First-principles data

crystal; system; method; remark; result
hydroxylated α-cristobalite SiO2(101) (single silanols, 4.9 OH/nm²); "S atom (in Br2HHfS; bonded to H and Hf; accepting an H bond from O) of the adsorbed product of the step O-HfBr3* + H2S → O-HfBr2(SH)* + HBr (earlier: HfBr4 binds at O-H and loses Br as HBr), coverage = 0.61/nm2"; PBEsol ΔSCF on r2SCAN+rVV10 geometries; "not checked against measurements; the product may have lower forms"; ΔBE(S 2p3/2) vs. gas-phase H2S (reference S bonded to 2 H) -2.26 eV
monoclinic HfO2(010) between W(110) electrodes; "O atom (bonded to 2 W at 2.08 to 2.29 Å and 2 Hf at 2.08 to 2.32 Å; 1.7 Å into the monoclinic HfO2(010) from the electrode's outer plane) in a stack"; LAK ΔSCF on r2SCAN geometries; "atoms' shifts narrowly missed their lab check; one small model of the interface; the shift's zero is unsure by a few tenths of an eV"; O 1s peak shift towards higher binding energy from the average position in monoclinic HfO2(010) at 3 to 5.5 Å from the metal surface -0.39 eV
gaseous OsO2F⁻; singlet, anion of: fluorodioxoosmium; ωB97X-D3(BJ); -; "Os partial atomic charge (Hirshfeld) 0.17 e; Hirshfeld partial charge on each oxygen atom -0.41 e; F partial atomic charge (Hirshfeld) -0.34 e"
4H-SiC:N (P63mc, [N] = 3.0×10²¹ cm⁻³, 6.25% of Si sites); periodically repeated neutral dopants, k site coordinated by 4 C, r2SCAN lattice constants of the pristine host, site symmetry m, no SOC; LAK on r2SCAN geometries; "not checked against measurements; another form is close in energy, and other methods may prefer it; the valence band edge is ill-defined"; "calculated mean energy of the second-lowest minority-spin impurity band in the gap (above the valence band edge) 1.89 eV; calculated bottom of the second-lowest minority-spin impurity band in the gap (above the valence band edge) 1.40 eV; calculated top of the second-lowest minority-spin impurity band in the gap (above the valence band edge) 2.31 eV; filling of the second-lowest minority-spin impurity band in the gap 0.0 %; share on N of the second-lowest minority-spin impurity band in the gap 40 %; 2nd-lowest minority-spin in-gap IB weight on N's neighbors 31 %"
amorphous HfO2 with 6.7 OH per nm²; "reaction HfCl4 → HfCl3* + Cl* at a full inhibitor layer of ethanethiol (bound by EtSH + OH* → C2H5S* + H2O; 3.3 per nm²), 1.19 nm² cell"; rev-vdW-DF2//r2SCAN+rVV10; "not checked against measurements; one patch of a glass that a learned potential made; the top may be a constrained point on the way into the layer"; "saddle-point energy relative to the isolated reactants -0.06 eV; transition-state destabilization by the inhibitor (positive if raised), inhibited minus uninhibited surface at their respective best sites 1.70 eV"
polar orthorhombic (Pca21) HfO2 with Mg on 3.12% of the cation sites and compensating vacancies on 1.56% of the O sites; (111) film at +3% biaxial strain, one quasi-random Hf31MgO63 cell, single domain, axis 1 the long one and 3 along the polarization as counted from fluorite; r2SCAN+rVV10; "not checked against measurements; functionals disagree widely"; effective piezoelectric coefficient d33,f of a clamped film along the film normal 3.47 pm/V
non-crystalline InGaZnO4 formed by cooling at 3 kelvin per picosecond; "Ga atom (with a share of the trapped electrons; neighbours O at 1.86, 1.98 and 2.09 Å; nearest metal Zn at 2.53 Å; 1.61 Å from the defect) at an O vacancy (charge 0; the missing O was bonded to 2 Ga and 1 Zn; nearest metals Zn at 1.4 Å, Ga at 1.6 Å, Ga at 2.6 Å, Ga at 3.2 Å and Zn at 3.5 Å)"; LAK on r2SCAN geometries; "such values missed their lab check; a learned potential made the glass"; "C_Q(⁷¹Ga) -30.9 MHz; ηQ 0.81"
O/Al(110) with 1.1 O atoms nm⁻² adsorbed on the originally clean surface; removal of one surface atom as AlO(g), surface unit cell of 0.90 nm²; r2SCAN+rVV10; "not checked against measurements; an upper bound"; E_removal (easiest site found, any ligands from the surface) 5.51 eV